{"compound": "monoclinic hafnia", "system": "Rh_Hf, charge 0, spin 1/2, about C1 symmetry, nucleus: O with 3 Hf at 2.08 to 2.13 Å, 2.67 Å from the atom with the most spin", "method": "HSE06", "N_p↑ − N_p↓ in the atom's PAW sphere [electrons]": 0.052}